First-principles data

Task: estimate the r²SCAN result for MoGe2 (Pnma).
Answer: volumetric mass density 8.50 g/cm³, energy relative to competing phases -75 meV atom⁻¹, E_coh 4.61 eV/atom and electronic density of states at the Fermi level N(EF) 0.10 per eV per atom
Experiment gives MoGe2 (β, MoSi2 type, I4/mmm) a density of 8.91 g/cm³ (X-ray).

Task: estimate the r²SCAN result for Ir3 Ru5 (Pmm2).
Answer: formation energy -0.03 eV/atom

Q: What does r²SCAN give for Sb2 Sc1 Zr3 (P4/nmm)?
A: The shear modulus G is 37 GPa and the Young modulus is 99 GPa.

Q: What does DD-r2SCANH with spin-orbit coupling give for ordered AgIn0.5Al0.5Se2 (I-4)?
A: The energy by which the lowest direct gap exceeds the band gap with the DD-r2SCANH functional is 0.00 eV.